Mg atom inserted into amorphous Si3N4, charge state q = +2, lowest-energy site per supercell, averaged over supercells by r²SCAN (remark: this method missed its lab check; a learned potential made the glass; the guest binds to a flaw of the glass in some cells) => distance from Mg to its nearest atom 2.02 Å
Si (Fd-3m, #227), Mg interstitial at the 30° Shockley partial dislocation, Burgers vector 1/6⟨112⟩, line along ⟨110⟩, glide plane (111), core structure: glide set, with its core atoms paired along the line, one defect per 15.4 Å of line by r²SCAN => distance from Mg to its nearest atom (at the core, charge +1) 2.74 Å, Löwdin charge of Mg (at the core, charge +1) 1.37 e, Hirshfeld moment of Mg (at the core, charge +1) 0.15 μB, distance of its best site from the core's centre (charge +1) 1.0 Å, excess Voronoi volume of its best site in the clean core (charge +1) 3.1 %
GaAs (F-43m, #216), Mg_Ga substitutional defect at a 90° Shockley partial with Ga core, Burgers vector 1/6⟨112⟩, line along ⟨110⟩, glide plane (111), core structure: glide set, with the double-period reconstruction, one defect per 16.0 Å of line by r²SCAN => distance from Mg to its nearest atom (at the core, charge +1) 2.55 Å, Löwdin charge of Mg (at the core, charge +1) 1.43 e, distance of its best site from the core's centre (charge +1) 2.6 Å, excess Voronoi volume of its best site in the clean core (charge +1) 3.8 %
single Mg interstitial in low-density amorphous SiO2, charge state q = +1, lowest-energy site per supercell, averaged over supercells by r²SCAN (remark: this method missed its lab check; the glass is a bond-switching model) => distance from Mg to its nearest atom 1.98 Å
Mo (Im-3m, #229), magnesium on the molybdenum site at a pure edge dislocation with Burgers vector along ⟨100⟩, b = ⟨100⟩, line direction ⟨011⟩, slip plane (011), defect spacing of 8.9 Å along the line by GGA-PBEsol => distance from Mg to its nearest atom (at the core) 2.64 Å, Löwdin charge of Mg (at the core) 1.12 e, distance of its best site from the core's centre 1.3 Å, excess Voronoi volume of its best site in the clean core 23.7 %
AlAs (F-43m, #216), Mg substituting for Al at the (110) antiphase boundary, after a lateral shift from the ideal structure, charge state -1 by r²SCAN => distance from Mg to its nearest atom (on the site nearest the fault plane) 2.549 Å, distance from Mg to its nearest atom (far from the fault) 2.55 Å
Mg atom inserted into amorphous Ta2O5, charge state q = +2, lowest-energy site per supercell, averaged over supercells by r²SCAN (remark: this method missed its lab check; a learned potential made the glass) => distance from Mg to its nearest atom 1.99 Å
GaN (P6_3mc, #186), magnesium on the gallium sublattice at a threading screw dislocation with b = [0001], pure screw, b = [0001] along its own line, minimum-energy core found, single defect in a cell 10.4 Å long along the line by r²SCAN => distance from Mg to its nearest atom (at the core, charge 0) 2.04 Å, Löwdin charge of Mg (at the core, charge 0) 1.64 e, distance of its best site from the core's centre (charge 0) 2.7 Å, excess Voronoi volume of its best site in the clean core (charge 0) 2.4 %